Calculated properties

Calculations on Al(C2H5)F2* → Al(C2H5)F* + F* on the Al-terminated Ni2Al3(10-11) surface with optB88-vdW//rev-vdW-DF2 (remark: this method puts whole depositions too far uphill) yield a reaction energy (each species adsorbed separately) of 0.43 eV.

Calculations on the reaction N-InMe2* + N2H4 → N-InMe(NHNH2)* + CH4 (co-reactant's ligand exchange; following N-H* + InMe3 → N-InMe2* + CH4; the grafted In is bonded to one N and two NH2 of the surface) on NH2/NH-terminated β-Si3N4(0001) (6.0 and 6.0 nm⁻², respectively) (1.50 nm² cell) with RPBE//r2SCAN+rVV10 (remark: not checked against measurements) yield a reaction energy (from the separated reactants to the separated products) of -0.43 eV, a reaction energy (from the separated reactants to the separated products, at the best site found) of -0.68 eV, a reaction energy (from the separated reactants to the adsorbed products, before desorption) of -0.36 eV and a desorption energy of the gaseous product of -0.07 eV.

With r2SCAN+rVV10//rev-vdW-DF2, we obtain for H2O(ads) → OH(ads) + H(ads) on Mo(321) at a C6H6 precoverage of 1.2 nm⁻² (1.67 nm² cell) (remark: not checked against measurements) a reaction energy (each species adsorbed separately) of -1.87 eV.

Calculations on CHOH(ads) → CH(ads) + OH(ads) on NiAl(100) with Al termination with r2SCAN+rVV10//rev-vdW-DF2 (remark: not checked against measurements) yield a reaction energy (each species adsorbed separately) of -2.22 eV.

Calculations on CH3CH2OH(ads) → CH2CH2OH(ads) + H(ads) on Ir(111) at a CH2CHCH2 precoverage of 2.9 nm⁻² (1.03 nm² cell) with r2SCAN+rVV10//rev-vdW-DF2 (remark: not checked against measurements) yield a reaction energy (each species adsorbed separately) of -0.30 eV.

With optB88-vdW//rev-vdW-DF2, we obtain for the reaction SiCl2OCH3* → SiClOCH3* + Cl* on Si-terminated ZrSi2(021) (axes c < a < b) (remark: not checked against measurements) a reaction energy (each species adsorbed separately) of -0.20 eV.

With r2SCAN+rVV10, we obtain for the reaction OH* + MeOH → OMe* + H2O (surface group's replacement) on hydroxylated wurtzite ZnO(0001), with 5.6 bridging OH per nm² (1.08 nm² cell) (remark: not checked against measurements; the polar slab has an unscreened field; the product isn't quite the equation's) a reaction energy (from the separated reactants to the separated products) of 0.14 eV, a reaction energy (from the separated reactants to the adsorbed products, before desorption) of -1.24 eV and a desorption energy of the gaseous product of 1.39 eV.

Calculations on the elementary step *CH3N(CH3)CH2C(CH2)O → *CH3N(CH3)CHC(CH2)O + *H on the Ni/Si-terminated (010) facet of NiSi in the cell setting with b < a < c with rev-vdW-DF2 (remark: not checked against measurements) yield a reaction energy (each species adsorbed separately) of -0.56 eV.